Computed values

Ca3Pd2Sb3 (Cmcm)
functional: r²SCAN
states at the Fermi level per eV per atom of its element (Ca 3d): 0.16
states at the Fermi level per eV per atom of its element (Pd 4d): 0.21
states at the Fermi level per eV per atom of its element (Sb 5s): 0.018
states at the Fermi level per eV per atom of its element (Sb 5p): 0.33

intermetallic Ti$_3$Ag (Pm-3n, No. 223)
functional: r²SCAN
permittivity at 633 nm (ε1): -13
permittivity at 633 nm (ε2): 20

Rh$_3$TeBr$_7$ (P3m1, No. 156)
functional: r²SCAN+rVV10
electron mass (in the ab plane): 0.78 m_e
electron mass (along c): 2.5 m_e

CaPdBi (Pnma)
functional: r²SCAN
elastic constant (C11): 84.3 GPa
elastic constant (C12): 35.6 GPa
elastic constant (C13): 42.0 GPa
elastic constant (C22): 119 GPa
elastic constant (C23): 69.1 GPa
elastic constant (C33): 115 GPa

intermetallic Ba$_4$Ga$_5$ (P6$_3$/mmc, No. 194)
functional: r²SCAN
elastic constant (C11): 64.7 GPa
elastic constant (C12): 13.2 GPa
elastic constant (C13): 14.9 GPa
elastic constant (C33): 57.0 GPa
elastic constant (C44): 21.7 GPa

Cs$_2$Hg(CO$_3$)$_2$ (C2/m, No. 12)
functional: r²SCAN
volume: 18 Å³/atom

copper gold gallium antimonide Cu$_2$Au$_4$GaSb (R-3m, No. 166)
functional: r²SCAN
plasma frequency: 5.95 eV
rms Fermi velocity: 8.57 ×10⁵ m/s
resistivity times mean free path: 12.9 ×10⁻¹⁶ Ω m²
lowest plasma frequency: 5.57 eV
highest plasma frequency: 6.13 eV
resistivity times mean free path along best axis: 12.0 ×10⁻¹⁶ Ω m²

intermetallic TmAuIn (P-62m, No. 189)
functional: r²SCAN
bulk modulus: 98 GPa

DyFe2Ge2 (I4/mmm)
functional: r²SCAN
field gradient Vzz (Fe): -0.21 ×10²¹ V/m²
field gradient's asymmetry (Fe): 0.00
field gradient Vzz (Ge): 6.54 ×10²¹ V/m²
field gradient's asymmetry (Ge): 0.00
quadrupole coupling size (Ge): 31.0 MHz
highest NQR line (Ge): 5.16 MHz

hexagonal lanthanum oxysulfide
functional: r²SCAN
bulk modulus: 104 GPa

cesium silver bismuth oxide CsAgBi$_2$O$_4$ (C2/m, No. 12)
functional: r²SCAN with spin–orbit coupling
r2SCAN gap with the coupling: 2.13 eV

intermetallic Ag$_3$Zn$_2$Ga$_2$ (C2/m, No. 12)
functional: r²SCAN
remark: metallic, and in good metals electrons carry most of the heat
bulk over shear modulus: 4.04
longitudinal sound speed: 3.69 km/s
transverse sound speed: 1.59 km/s
mean sound speed: 1.80 km/s
Debye temperature: 211 K
minimum lattice thermal conductivity: 0.60 W/(m K)